DFT results

Compound & Case & Theory & Remark & Result \\
\hline
bare W(110) & reaction [C3H2N2]H* + MoCl5 → [C3H2N2]MoCl4* + HCl at a full inhibitor layer of imidazole (bound by imidazole → C3H3N2* + ½ H2; 6.1 per nm²), 1.48 nm² cell, gas at 10 Pa & transition-state theory on rev-vdW-DF2//r²SCAN+rVV10 & not checked against measurements; each molecule is taken to wait as the bound ion; with estimated vibrations & k_B T² d ln k_des/dT for the gaseous product at 400 °C 0.39 eV; common logarithm of k_des in s⁻¹ for the volatile product at 400 °C 13.1 \\
clean TiN (100) facet & reaction [CH3O]* + Mo(CO)6 → [CH3O]Mo(CO)5* + CO at a full inhibitor layer of trimethoxy(propyl)silane (bound by Si(nPr)(OMe)3 → SiC5H13O2* + CH3O*; 1.7 per nm²), less one molecule per cell,, 1.78 nm² cell, gas at 10 Pa & transition-state theory on r²SCAN+rVV10 & not checked against measurements; an upper limit; other bonds change too; with estimated vibrations & k_B T² d ln k_des/dT for the gaseous product at 250 °C 1.32 eV; base-10 logarithm of the Arrhenius A factor for release of the gaseous product from the surface, in s⁻¹, at 250 °C 17.4; common logarithm of k_des in s⁻¹ for the volatile product at 250 °C 4.6 \\